{"compound": "3C-SiC", "space_group": "No. 216", "system": "Mo(C) center, charge +2, Mo relaxed off the site, no free-carrier scattering, 1e20 defects/cm³", "method": "HSE06 (partly with r2SCAN force constants) + T-matrix and Boltzmann transport", "remark": "the same calculation in r2SCAN missed its lab check on dopants that give free carriers; the defect's scattering is probably a little low; may not be converged in the phonon mesh; from a small supercell, whose images affect the defect strongly", "lattice thermal conductivity at 300 K (with only the defect's force-constant change) [W/(m K)]": 211}
{"compound": "wurtzite AlN", "system": "Mn(Al) center, charge +2, 2 unpaired electrons, no free-carrier scattering, 1e20 defects/cm³, averaged over directions", "method": "PBEsol (partly with r2SCAN force constants) + T-matrix and Boltzmann transport", "remark": "the same calculation in r2SCAN missed its lab check on dopants that give free carriers; leaves out scattering by the defect's spin or reorientation", "lattice thermal conductivity at 300 K (with only the defect's mass change) [W/(m K)]": 211}